Simulation summary

Task: estimate the harmonic transition-state theory on r²SCAN+rVV10//rev-vdW-DF2 result for Al(CH3)ClF* → AlClF* + CH3* on Al/Ir-terminated IrAl(110) (remark: the same calculation in rev-vdW-DF2 missed its lab check on barriers; an earlier saddle may be higher).
Answer: log10 of the rate constant of the forward reaction in s⁻¹ at 200 °C 8.9, log10 of the rate constant of the forward reaction in s⁻¹ at 300 °C 9.6, log10 of the rate constant of the forward reaction in s⁻¹ at 400 °C 10.1, log10 of the reverse rate constant in s⁻¹ at 300 °C, per site at unit coverages 7.9 and log10 of the reactive sticking coefficient at 300 °C 0.0

Q: What does harmonic transition-state theory on RPBE//rev-vdW-DF2 give for the ligand dissociation step Al(N(CH3)2)(C2H5)_ads → Al(C2H5)_ads + N(CH3)2_ads on the Al-terminated Al3Ta(110) slab?
A: The log10 of the rate constant of the forward reaction in s⁻¹ at 200 °C is 4.7, the log10 of the rate constant of the forward reaction in s⁻¹ at 300 °C is 6.2, the log10 of the rate constant of the forward reaction in s⁻¹ at 400 °C is 7.3 and the log10 of the reverse rate constant in s⁻¹ at 300 °C, per site at unit coverages is 9.0.

Q: What does harmonic transition-state theory on r²SCAN+rVV10//rev-vdW-DF2 give for the reaction C2* → 2 C* on Ni/Si-terminated NiSi(010) (axes b < a < c) (remark: the same calculation in rev-vdW-DF2 missed its lab check on barriers; the surface itself rearranges)?
A: The log10 of the rate constant of the forward reaction in s⁻¹ at 200 °C is -2.8, the log10 of the rate constant of the forward reaction in s⁻¹ at 300 °C is -0.1, the log10 of the rate constant of the forward reaction in s⁻¹ at 400 °C is 1.9 and the log10 of the reverse rate constant in s⁻¹ at 300 °C, per site at unit coverages is -1.0.

Task: estimate the harmonic transition-state theory on rev-vdW-DF2 result for CO* → C* + O* on Ru(10-11) (remark: this method missed its lab check on barriers).
Answer: log10 of the rate constant of the forward reaction in s⁻¹ at 200 °C -3.3, log10 of the rate constant of the forward reaction in s⁻¹ at 300 °C -0.5, log10 of the rate constant of the forward reaction in s⁻¹ at 400 °C 1.4, log10 of the reverse rate constant in s⁻¹ at 300 °C, per site at unit coverages -6.7 and log10 of the reactive sticking coefficient at 300 °C 0.0

Task: estimate the harmonic transition-state theory on r²SCAN+rVV10//rev-vdW-DF2 result for the reaction AlH2Cl* → AlH2* + Cl* on Al-terminated γ-TiAl(110) (remark: the same calculation in rev-vdW-DF2 missed its lab check on barriers; a bond is so stretched that an adsorbate may be little more than its pieces; the slab's lower magnetic state isn't used).
Answer: log10 of the rate constant of the forward reaction in s⁻¹ at 200 °C 6.2, log10 of the rate constant of the forward reaction in s⁻¹ at 300 °C 7.3 and log10 of the rate constant of the forward reaction in s⁻¹ at 400 °C 8.1

Task: estimate the harmonic transition-state theory on optB88-vdW//rev-vdW-DF2 result for transfer of one Cl atom from adsorbed cyclo[CH(SiCl)CHCHCHCH] to the surface, giving cyclo[CH(Si)CHCHCHCH]*, on the silicon-terminated (111) facet of CoSi2 (remark: the same calculation in rev-vdW-DF2 missed its lab check on barriers).
Answer: log10 of the rate constant of the forward reaction in s⁻¹ at 200 °C 7.3, log10 of the rate constant of the forward reaction in s⁻¹ at 300 °C 8.7, log10 of the rate constant of the forward reaction in s⁻¹ at 400 °C 9.6 and log10 of the reverse rate constant in s⁻¹ at 300 °C, per site at unit coverages 8.8

Q: What does harmonic transition-state theory on optB88-vdW//rev-vdW-DF2 give for the surface reaction CCCHO_ads → CCCO_ads + H_ads on single-crystal Cu(111) (remark: the same calculation in rev-vdW-DF2 missed its lab check on barriers)?
A: The log10 of the rate constant of the forward reaction in s⁻¹ at 200 °C is 2.4, the log10 of the rate constant of the forward reaction in s⁻¹ at 300 °C is 4.3, the log10 of the rate constant of the forward reaction in s⁻¹ at 400 °C is 5.6 and the log10 of the reverse rate constant in s⁻¹ at 300 °C, per site at unit coverages is 5.7.

Q: What does harmonic transition-state theory on optB88-vdW//rev-vdW-DF2 give for cyclo[C(O)CCHCHCHCCH2CH2](ads) → CCHCHCHCCH2CH2CO(ads) on Rh(211) (remark: the same calculation in rev-vdW-DF2 missed its lab check on barriers)?
A: The log10 of the rate constant of the forward reaction in s⁻¹ at 200 °C is 2.5, the log10 of the rate constant of the forward reaction in s⁻¹ at 300 °C is 4.3, the log10 of the rate constant of the forward reaction in s⁻¹ at 400 °C is 5.6 and the common logarithm of the rate constant of the back reaction in s⁻¹ at 300 °C is 0.0.

Task: estimate the harmonic transition-state theory on rev-vdW-DF2 result for the reaction MoO2Cl2* → MoO2Cl* + Cl* on Si-terminated tetragonal MoSi2(112) precovered with 12.1 O per nm² (1.24 nm² cell) (remark: this method missed its lab check on clean surfaces' barriers; the surface itself rearranges; an adsorbed state may be short-lived; it may split as it lands; the layer has a lower arrangement that the search missed; the saddle has no imaginary mode on a rigid slab; the layer rearranges into a higher form than its reference, and a lower one may exist; may include a further rebuilding of the surface; DFT didn't follow the whole path).
Answer: log10 of the rate constant of the forward reaction in s⁻¹ at 200 °C -16.0, log10 of the rate constant of the forward reaction in s⁻¹ at 300 °C -11.3 and log10 of the rate constant of the forward reaction in s⁻¹ at 400 °C -8.0

Task: estimate the harmonic transition-state theory on r²SCAN+rVV10//rev-vdW-DF2 result for the reaction Cu(hfac)(vtms)* → Cu(vtms)* + hfac* on Al-terminated θ-CuAl2(001) (hfac: hexafluoroacetylacetonate, vtms: vinyltrimethylsilane, SiC5H12) (remark: the same calculation in rev-vdW-DF2 missed its lab check on barriers; the barrier may be too low, as DFT didn't follow the whole path; it probably has a faster way to split).
Answer: log10 of the rate constant of the forward reaction in s⁻¹ at 200 °C 10.3, log10 of the rate constant of the forward reaction in s⁻¹ at 300 °C 10.7, log10 of the rate constant of the forward reaction in s⁻¹ at 400 °C 11.1 and log10 of the reactive sticking coefficient at 300 °C 0.0

Task: estimate the harmonic transition-state theory on rev-vdW-DF2 result for the reaction HiPr-amd* → iPr-amd* + H* on Co/Si-terminated CoSi(100) (HiPr-amd: N,N'-diisopropylacetamidine, iPr-amd: N,N'-diisopropylacetamidinate) (remark: this method missed its lab check on barriers).
Answer: log10 of the rate constant of the forward reaction in s⁻¹ at 200 °C 8.0, log10 of the rate constant of the forward reaction in s⁻¹ at 300 °C 9.1, log10 of the rate constant of the forward reaction in s⁻¹ at 400 °C 9.8, log10 of the reverse rate constant in s⁻¹ at 300 °C, per site at unit coverages 4.9 and log10 of the reactive sticking coefficient at 300 °C 0.0

Q: What does harmonic transition-state theory on rev-vdW-DF2 give for the reaction Ir(CH3C(O)CC(CH3)O)(acac)2* → Ir(acac)2* + CH3C(O)CC(CH3)O* on Ir(211) (acac: acetylacetonate) (remark: this method missed its lab check on barriers; the barrier may be too low, as DFT didn't follow the whole path)?
A: The log10 of the rate constant of the forward reaction in s⁻¹ at 200 °C is 10.1, the log10 of the rate constant of the forward reaction in s⁻¹ at 300 °C is 10.6, the log10 of the rate constant of the forward reaction in s⁻¹ at 400 °C is 10.9 and the log10 of the reverse rate constant in s⁻¹ at 300 °C, per site at unit coverages is -9.3.

Q: What does harmonic transition-state theory on optB88-vdW//rev-vdW-DF2 give for the SiCl2F(a) → SiCl2(a) + F(a) step on the C49-TiSi2(021) slab terminated by Si (bulk cell with a < c < b) (remark: the same calculation in rev-vdW-DF2 missed its lab check on barriers)?
A: The log10 of the rate constant of the forward reaction in s⁻¹ at 200 °C is 4.0, the log10 of the rate constant of the forward reaction in s⁻¹ at 300 °C is 5.6, the log10 of the rate constant of the forward reaction in s⁻¹ at 400 °C is 6.7 and the log10 of the reverse rate constant in s⁻¹ at 300 °C, per site at unit coverages is 5.9.

Task: estimate the harmonic transition-state theory on optB88-vdW//rev-vdW-DF2 result for the dissociation of adsorbed (CH3)3CNH2 to adsorbed CH3C(CH3)CH3 and NH2 on N-terminated ε-TaN(10-11) (remark: the same calculation in rev-vdW-DF2 missed its lab check on barriers; further bonds break past the saddle).
Answer: log10 of the rate constant of the forward reaction in s⁻¹ at 200 °C 3.4, log10 of the rate constant of the forward reaction in s⁻¹ at 300 °C 5.2, log10 of the rate constant of the forward reaction in s⁻¹ at 400 °C 6.5, log10 of the reverse rate constant in s⁻¹ at 300 °C, per site at unit coverages -4.2 and log10 of the reactive sticking coefficient at 300 °C 0.0

Q: What does harmonic transition-state theory on rev-vdW-DF2 give for the step NH(ad) + O(ad) → OH(ad) + N(ad) on the Ni termination of δ-Ni2Si(100) in the b < a < c cell setting (remark: this method missed its lab check on barriers)?
A: The log10 of the forward rate coefficient in s⁻¹ per surface site at 200 °C, for unit coverages of the reactants is 6.2, the log10 of the forward rate coefficient in s⁻¹ per surface site at 300 °C, for unit coverages of the reactants is 7.3, the log10 of the forward rate coefficient in s⁻¹ per surface site at 400 °C, for unit coverages of the reactants is 8.1 and the log10 of the reverse rate constant in s⁻¹ at 300 °C, per site at unit coverages is 10.8.

Task: estimate the harmonic transition-state theory on rev-vdW-DF2 result for CO* → C* + O* on W(110) (remark: this method missed its lab check on barriers).
Answer: log10 of the rate constant of the forward reaction in s⁻¹ at 200 °C 6.1, log10 of the rate constant of the forward reaction in s⁻¹ at 300 °C 7.2, log10 of the rate constant of the forward reaction in s⁻¹ at 400 °C 8.0, log10 of the reverse rate constant in s⁻¹ at 300 °C, per site at unit coverages -8.4 and log10 of the reactive sticking coefficient at 300 °C 0.0

Task: estimate the harmonic transition-state theory on rev-vdW-DF2 result for the splitting of Ta(CH3)3Cl2* into Ta(CH3)2Cl2* and CH3* on the TaSi2(10-12) surface with silicon as the outermost layer (remark: this method missed its lab check on barriers).
Answer: log10 of the rate constant of the forward reaction in s⁻¹ at 200 °C 10.2, log10 of the rate constant of the forward reaction in s⁻¹ at 300 °C 10.8, log10 of the rate constant of the forward reaction in s⁻¹ at 400 °C 11.2 and log10 of the reactive sticking coefficient at 300 °C -0.6

Task: estimate the harmonic transition-state theory on rev-vdW-DF2 result for the reaction CH3CH(CH3)NC(CH3)(O)NC(CH3)CH3* → CH3CH(CH3)NC(CH3)O* + CH3C(CH3)N* on Co(0001) (remark: this method missed its lab check on barriers).
Answer: log10 of the rate constant of the forward reaction in s⁻¹ at 200 °C 11.0, log10 of the rate constant of the forward reaction in s⁻¹ at 300 °C 11.1, log10 of the rate constant of the forward reaction in s⁻¹ at 400 °C 11.2 and log10 of the reverse rate constant in s⁻¹ at 300 °C, per site at unit coverages -6.6

Q: What does harmonic transition-state theory on RPBE//rev-vdW-DF2 give for the reaction Ti(C2H5)CpCl2* → TiCpCl2* + C2H5* on Al-terminated Al3Ti(110) (remark: a bond is so stretched that an adsorbate may be little more than its pieces; the barrier may be far too high, as the path may not begin at the reactant's lowest pose)?
A: The log10 of the rate constant of the forward reaction in s⁻¹ at 200 °C is 8.1, the log10 of the rate constant of the forward reaction in s⁻¹ at 300 °C is 9.0 and the log10 of the rate constant of the forward reaction in s⁻¹ at 400 °C is 9.5.

Q: What does harmonic transition-state theory on rev-vdW-DF2 give for the reaction cyclo[CH(SiH2)CHCHCHCH]* → (Cp)* + SiH2* on Si-terminated ZrSi2(021) (axes c < a < b) (remark: this method missed its lab check on barriers)?
A: The log10 of the rate constant of the forward reaction in s⁻¹ at 200 °C is 5.9, the log10 of the rate constant of the forward reaction in s⁻¹ at 300 °C is 7.2, the log10 of the rate constant of the forward reaction in s⁻¹ at 400 °C is 8.2 and the log10 of the reverse rate constant in s⁻¹ at 300 °C, per site at unit coverages is 4.4.

Task: estimate the harmonic transition-state theory on rev-vdW-DF2 result for the reaction Al(N(CH3)2)(CH3)2* → Al(CH3)2* + N(CH3)2* on Mo(111) (remark: this method missed its lab check on barriers; only an estimate, as no saddle converged).
Answer: log10 of the rate constant of the forward reaction in s⁻¹ at 200 °C 7.9, log10 of the rate constant of the forward reaction in s⁻¹ at 300 °C 8.9, log10 of the rate constant of the forward reaction in s⁻¹ at 400 °C 9.6, log10 of the reverse rate constant in s⁻¹ at 300 °C, per site at unit coverages 9.4 and log10 of the reactive sticking coefficient at 300 °C 0.0

Q: What does harmonic transition-state theory on RPBE//rev-vdW-DF2 give for the reaction SiH3OH* → SiH3* + OH* on Si-terminated Mo5Si3(110)?
A: The log10 of the rate constant of the forward reaction in s⁻¹ at 200 °C is -2.0, the log10 of the rate constant of the forward reaction in s⁻¹ at 300 °C is 0.6, the log10 of the rate constant of the forward reaction in s⁻¹ at 400 °C is 2.3, the log10 of the reverse rate constant in s⁻¹ at 300 °C, per site at unit coverages is -0.6 and the log10 of the reactive sticking coefficient at 300 °C is -10.7.

Q: What does harmonic transition-state theory on rev-vdW-DF2 give for CHNH* → HCN* + H* on Al/Co-terminated CoAl(110) (remark: this method missed its lab check on barriers)?
A: The log10 of the rate constant of the forward reaction in s⁻¹ at 200 °C is 1.2, the log10 of the rate constant of the forward reaction in s⁻¹ at 300 °C is 3.3, the log10 of the rate constant of the forward reaction in s⁻¹ at 400 °C is 4.8 and the log10 of the reverse rate constant in s⁻¹ at 300 °C, per site at unit coverages is -2.2.

Q: What does harmonic transition-state theory on RPBE//rev-vdW-DF2 give for the reaction CHNH* → CNH* + H* on Si-terminated HfSi(210) (axes b < c < a)?
A: The log10 of the rate constant of the forward reaction in s⁻¹ at 200 °C is 6.2, the log10 of the rate constant of the forward reaction in s⁻¹ at 300 °C is 7.5, the log10 of the rate constant of the forward reaction in s⁻¹ at 400 °C is 8.5 and the log10 of the reverse rate constant in s⁻¹ at 300 °C, per site at unit coverages is 11.1.